Computed values

Formula & Space group & System & Theory & Occupied surface-state energy relative to the VBM [eV] & Directionally averaged tensile surface stress [N/m] \\
\hline
Pb2CrF7(10-2) slab & #14 & outermost layer F, subsurface F, F and F & r2SCAN+U & 0.15 & 0.6 \\
SrTa2O6 (strontium metatantalate) & #62 & (100) surface, outermost layer 2 O, subsurface Sr & r²SCAN & 0.63 & -1.2 \\
Sb2F7(010) slab & #11 & outermost layer F, subsurface Sb & r2SCAN+rVV10 & 0.17 & 0.5 \\
Ca3ZnO4 & P4/mmm & (111) surface, ending in half a plane of CaO over CaO and ZnO & r²SCAN & 0.42 & 0.3 \\
BaTi2O5 & C2/m & (010) surface, ending in BaTi2O5 over BaTi2O5 & r²SCAN & 0.35 & 1.6 \\
LaF3 (lanthanum(III) fluoride) & #59 & (010) surface, outermost layer half a plane of F, subsurface LaF & r²SCAN & 0.56 & 1.2 \\
Ba3S4I2 & C2/c & (001) surface, ending in half a plane of S over I, S, 3 Ba, S, I and 2 S & r2SCAN+rVV10 & 0.47 & 0.5 \\
RbBaPS4(101) slab & #62 & outermost layer Rb, subsurface 2 S & r2SCAN+rVV10 & 0.38 & 0.0 \\